GaCo₂Ge₂(10-10) in P-3m1, nonmagnetic calculation by PBEsol => work function Φ 4.52 eV
YLaN₂ in P4/nmm by r2SCAN+rVV10 => mass per unit volume 6.39 g/cm3, decomposition energy (negative if stable) 56 meV/atom, cohesive energy (E_coh) 6.30 eV/atom
CuV in P4/nmm by r2SCAN => B0 171 GPa
Ga₄ZrLu in Imm2 by r2SCAN => ΔHf -0.63 eV/atom
BaSrMg4N4 in P-3m1 by r2SCAN => ΔHf -0.82 eV/atom
TlMg3Zn8Te12 in P1 by HSEsol => volume per atom 30.0 Å³/atom
In₁₁Bi₂Se₁₆ in R-3m by r2SCAN+rVV10 => weighted surface energy of the Wulff shape 0.22 J/m2, fractional area of the dominant set of symmetry-equivalent faces on the Wulff polyhedron 58 %, equilibrium morphology flatness 2.8, elongation of the equilibrium crystal shape 1, degree of sphericity of the equilibrium crystal habit 0.74, E_f of a 5 nm nanoparticle -0.496 eV/atom
VAg₂CsO₄ in I-42m by r2SCAN+rVV10, without spin-orbit coupling, averaged at 300 K, over all directions => average hole effective mass 1.49 m_e
RuBa₄O₆ in I4/mmm by r2SCAN (remark: the magnetic order is undecided) => net spin moment 0.18 μB/atom
La₈SiTe₄S₃ in R-3m by r2SCAN+rVV10 => net spin moment 0.00 μB/atom
ULa₂SrO₇ in Cmcm by PBE0 => ΔHf -3.48 eV/atom
Pd₅Ge₂(11-2) in C2/c by r2SCAN => work function Φ 4.82 eV